DFT results

With BEEF-vdW on rev-vdW-DF2 geometries, we obtain for an ordered monolayer of the carboxylic acid C9H18O2 (R-COOH → RCOO* + ½ H2, R = octyl) on pristine (110) facet of Cu (5.58 × 10¹⁴ molecules/cm², 1 per cell) (remark: not checked against measurements) a work function of the uncoated surface of 4.64 eV.
With r2SCAN+rVV10, we obtain for a gain peak (mostly the antisymmetric C-H stretch of CH3 bonded to N) in the infrared difference spectrum (after less before, reacting groups only, field normal to the surface, 20 cm-1 line width) of the step La-O-H* + Hf(NMe2)4 → La-O-Hf(NMe2)3* + HNMe2 (earlier: LaCp3 binds at O-H and loses Cp as CpH, then H2O replaces the grafted group's Cp with OH, releasing CpH (twice)) on hydroxylated (101) face of α-cristobalite SiO2 with 4.9 OH nm⁻² present as single silanols (cell area 1.6 nm²) (remark: not checked against measurements; other bonds also changed, which the equation doesn't show; the product may have lower forms) an infrared intensity gained (per cell, as that of one line of the same height) of 13 km/mol.
Calculations on Re_Al in zinc-blende AlAs in F-43m, #216 with DD-RSH-CAM yield a distance from the Re atom to its nearest neighbour, As (charge -1) of 2.41 Å and a displacement of the Re atom from the lattice site (charge -1) of 0.10 Å.
Calculations on a shorted capacitor of polar (Pca21) HfO2 (111) between Co(0001) electrodes (6 cation planes thick, hcp Co strained to fit the film, abrupt single-domain model, polarization counted from cubic fluorite) with HSE06 band edges on the r2SCAN+rVV10 line-up (remark: this method missed its lab check; an electrode reconstructed) yield an electron barrier (interface that the polarization points away from) of 2.33 eV, an electron barrier (interface that the polarization points toward) of 2.47 eV, a hole barrier (interface that the polarization points away from) of 3.79 eV and a hole barrier (interface that the polarization points toward) of 3.66 eV.